Calculated properties

crystal & space group & case & method & remark & result \\
\hline
ZrSn3S4Se4 & C2/m & Te substituting for S (next to 2 Sn and 1 Zr), 1 in 8 & DFT (PBEsol) & - & substitution energy 0.71 eV \\
LaScPt2Zn(100) slab & I-4m2 & 4.1 Å thick layer & DFT (r2SCAN) & - & theoretical band gap 0.00 eV \\
Ta2C(10-10) slab & P-31m & 10.9 Å thick layer & DFT (PBEsol) & - & surface energy 3.66 J/m2 \\
CuNiSbS3 & P212121 & (010) surface, 11.1 Å film & DFT (r2SCAN) & - & surface energy 0.66 J/m2 \\
Nb5W3(110) slab & P4/mmm & 11.4 Å thick layer & hybrid DFT (HSE06) & - & density of states within about 0.2 eV of the Fermi level 0.713 states/eV per atom \\
CaPtGa5 & P4/mmm & Zn substituting for Ga (12-fold site), 1 in 20 & r²SCAN+SOC & - & density of states within about 0.4 eV of the Fermi level 0.284 states/eV per atom \\
CsYbS2 & P63/mmc & P substituting for S, 1 in 16 & DFT (r2SCAN) & doubtful & substitution energy 2.87 eV \\
Sc3HfCu2(110) slab & P4mm & 9.0 Å thick layer & hybrid DFT (HSE06) & - & net magnetic moment 0.20 μB/atom \\
Ga2Al2Te3Se3 & P1 & - & PET-OMat-S (machine-learned potential) & - & formation energy -0.52 eV/atom \\
Nb5WMn4(101) slab & P4/mmm & 6.0 Å thick layer & DFT (PBEsol) & doubtful: the cells may be in different spin or electronic states, so their differences needn't come from the stated change & surface energy 3.33 J/m2 \\
CsNa2Bi & R-3m & neutral Bi monovacancy (V_Bi), supercell size: 32 atoms, reference: pure elements & DFT (PBEsol) & - & formation energy 2.45 eV \\
ZrIrSn & P-62c & - & DFT (PBEsol) & - & density of states within about 0.4 eV of the Fermi level 0.375 states/eV per atom \\
Nb4Mo3Ru2 & P-3m1 & - & DFT (r2SCAN) & - & density of states within about 0.2 eV of the Fermi level 0.627 states/eV per atom \\
CsRb4Br5 & I4/mmm & (001) surface, 17.3 Å film & r²SCAN+D3(BJ) & - & ionization energy 6.05 eV \\
Y2ZrAs3(001) slab & I4/mmm & 16.8 Å thick layer & hybrid DFT (HSE06) & doubtful: it includes the strain energy of another functional's geometry & surface energy 0.71 J/m2 \\
Ga2AlB2As5 & Cm & Ge atom occupying a B lattice site (Ge_B) (site 1 of 2), substitution level 1/12 & DFT (PBEsol) & - & theoretical gap between filled and empty levels 0.000 eV \\
CrB-type SrGe(001) slab & - & 10.3 Å thick layer & r²SCAN+SOC & - & density of states within about 0.2 eV of the Fermi level 0.328 states/eV per atom \\
Ba2TeS4 & P21/m & P atom occupying a S lattice site (P_S) (site 1 of 3), substitution level 1/16 & PBE0 & - & theoretical gap between filled and empty levels 1.516 eV; net spin moment of the cell 1 μB; largest spin moment on one atom 0.359 μB \\
Co5NiCu2 & Pmm2 & Ru substituting for Co (next to 8 Co and 4 Cu), 1 in 20 & DFT (PBEsol) & - & lattice constant a 2.486 Å; lattice constant b 8.097 Å; lattice constant c 4.271 Å; mean distance from the doped site to its 12 nearest neighbours 2.499 Å; change in volume per atom 1.204 % \\
orthorhombic MnAl6 & - & Ge atom occupying a Mn lattice site (Ge_Mn), substitution level 1/6 & TPSS & - & density of states within about 0.4 eV of the Fermi level 0.379 states/eV per atom \\
Pb4CdS3Se2(11-20) slab & R3m & 4.2 Å thick layer & DFT (PBEsol) & - & electron affinity 3.18 eV \\
Cu2GeSe3(100) slab & Cmc21 & 11.7 Å thick layer & DFT (PBEsol) & - & electron affinity 4.34 eV \\
PtPd4Cu4(001) slab & I4/mmm & 5.6 Å thick layer & PET-OMAD-S (machine-learned potential) & - & surface energy 1.82 J/m2 \\
NbCrC2 & P4/mmm & - & MACE-MPA-0 (machine-learned potential) & - & volume 10.1 Å³/atom \\